Within r²SCAN+rVV10, the Zr4O (11-26) surface (R-3, rhombohedral) is found to have a workfunction of 3.79 eV.
the Hf2Os3Al (0001) surface (R-3m, rhombohedral) was studied in r²SCAN, where its workfunction equals 3.84 eV.
La4Bi2Te (P4/mmm, tetragonal) was studied in r²SCAN+rVV10, where its K0 equals 49 GPa.
SrPd5Sb3 (Cmcm, orthorhombic) was studied in r²SCAN, where its volume per atom equals 21.3 Å3/atom.
A neutral vacancy on the Se sublattice (V_Se) in Pt3Se4 (R-3m, rhombohedral) was studied in r²SCAN+rVV10, where its change in total cell magnetization due to one vacancy equals 0.00 Bohr magnetons.
Mg7Sb10O18Br8 (P-1, triclinic) was studied in r²SCAN+U+rVV10, where its K0 equals 31 GPa.
Within r²SCAN+rVV10, interstitial B in CdZn3Te4 (P-43m) (remark: with the framework broken) is found to have a binding energy for single-B insertion of -4.11 eV.
Within r²SCAN, MnBe3 (P4/mmm, tetragonal) is found to have a mean E_vac for a set of vacancies of 1.92 eV.